Task: estimate the DFT-PBEsol result for a neutral indium-site vacancy (site 4 of 5) in trigonal ScIn5N6 (P3m1) (36-site supercell).
Answer: calculated HOMO-LUMO energy gap ΔEHL 0.000 eV

Task: estimate the HSEsol result for the (010) surface of SrMg3SnN4 (Cm) (6.9 Å film).
Answer: EA 3.49 eV

Task: estimate the r²SCAN+rVV10 result for a substitutional selenium impurity at the chlorine site (2-fold site) in monoclinic TaOCl2Br (C2/m) (1-in-12 replacement).
Answer: substitutional energy 2.52 eV

Task: estimate the DFT-r2SCAN result for the (001) surface of TaW2 (C2/m) (18.2 Å film).
Answer: nearest-neighbor distance averaged over all atoms 2.730 Å, height difference between the highest and lowest nuclei in the film 16.96 Å and separation of the closest pair of atoms 2.682 Å

Q: What does DFT-r2SCAN give for orthorhombic LaAuGa2 (Cmcm)?
A: The unit-cell parameter a is 4.731 Å, the lattice parameter b is 10.57 Å, the cell length c is 6.708 Å, the D_calc is 9.414 g/cc, the nearest-neighbor distance averaged over all atoms is 2.790 Å and the average bond length from Au to its 11 closest atoms is 3.046 Å.

Task: estimate the RS-DDH result for tetragonal MgCu2I4 (I-42m).
Answer: calculated energy band gap 3.68 eV

Q: What does DFT-r2SCAN give for a substitutional aluminum impurity at the arsenic site in rhombohedral Sn2AsTe (R3m) (1-in-7 replacement)?
A: The substitutional energy is 0.82 eV.

Q: What does DFT-PBEsol give for a substitutional copper impurity at the aluminum site in cubic Fe3Al (Fm-3m) (1-in-8 replacement)?
A: The N(E) within ~0.4 eV of EF is 1.091 states/eV per atom, the spin polarization ratio near the Fermi energy is -18.56 %, the net magnetic moment of the simulation cell (spin only) is 47.06 Bohr magnetons and the maximum local spin moment is 2.322 Bohr magnetons.

Q: What does DFT-HSE06 give for the (100) surface of HgZn4S3Se2 (Imm2) (7.9 Å film)?
A: The calculated energy band gap is 2.47 eV.

Q: What does optPBE-vdW give for a neutral In-on-La antisite in LaInO (P4/nmm) (24-atom cell)?
A: The N(E) within ~0.4 eV of EF is 0.396 states/eV per atom.

Q: What does r²SCAN+rVV10 give for tetragonal Li2VF6 (P42/mnm)?
A: The maximum local spin moment is 0.835 Bohr magnetons.

Q: What does DFT-PBEsol give for monoclinic VWO5 (C2/c)?
A: The atomic volume is 14.5 A^3/atom.

Q: What does DFT-PBEsol give for BaBiCuS3 (Cmcm)?
A: The calculated energy band gap is 1.55 eV.

Q: What does DFT-r2SCAN give for Pb substituting for Na in Na2Ti6O13 (C2/m) (1 in 4)?
A: The maximum local spin moment is 0.148 Bohr magnetons.

Task: estimate the DFT-PBEsol result for tetragonal HfCu4Zn4 (I4/mmm).
Answer: bulk modulus K 126 GPa

Q: What does DFT-PBEsol give for a neutral arsenic-on-aluminum antisite defect (site 3 of 6) in rhombohedral InAl6P4As3 (R3m) (42-site supercell, all Δμ = 0 relative to the elemental phases) (remark: doubtful: it relaxed to a cell whose proportions differ from the given one's by over 8%)?
A: The ΔEf is 2.37 eV.

Q: What does DFT-r2SCAN give for rhombohedral SrNiAl2 (R3m)?
A: The atomic volume is 22.2 A^3/atom.

Task: estimate the vdW-DF2 result for a substitutional thallium impurity at the cadmium site (next to 4 Se) in monoclinic Cd2Zn2Se3Te (Pm) (12.5% Tl substitution).
Answer: net magnetic moment of the simulation cell (spin only) 0.926 Bohr magnetons and maximum local spin moment 0.156 Bohr magnetons

Task: estimate the DFT-r2SCAN result for the (100) surface of NbZnGa (P4/nmm) (5.5 Å film) (remark: doubtful).
Answer: N(E) within ~0.2 eV of EF 0.601 states/eV per atom

Task: estimate the HSE06+D3 result for a freestanding sheet of monoclinic Sr2SnI6 (C2/m) (1-layer).
Answer: calculated smallest valence-to-conduction band gap at the same k-point 3.450 eV and harmonic average of the effective mass of holes over crystal directions 1.241 m_0

Task: estimate the TPSS result for chalcopyrite CuAlTe2.
Answer: calculated largest energy gap near the Fermi level 1.389 eV and calculated HOMO-LUMO energy gap ΔEHL 1.389 eV
Measurements on it find a band gap of 2.06 eV (approximate).

Q: What does PET-OMat-S (machine-learned potential) give for a neutral As vacancy (site 3 of 3) in Ga4Al2As3Sb3 (P3m1) (36-atom cell, from the pure elements)?
A: The ΔEf is 3.58 eV.

Q: What does MGGAC give for Cd substituting for Ag in AgAl3As2Te2 (P-4m2) (1 in 4)?
A: The calculated largest energy gap near the Fermi level is 1.655 eV and the calculated HOMO-LUMO energy gap ΔEHL is 0.000 eV.

Q: What does DFT-PBEsol give for a neutral oxygen-site vacancy (site 3 of 3) in orthorhombic V2O5 (Fdd2) (28-site supercell)?
A: The net magnetic moment of the simulation cell (spin only) is 2 Bohr magnetons and the maximum local spin moment is 0.635 Bohr magnetons.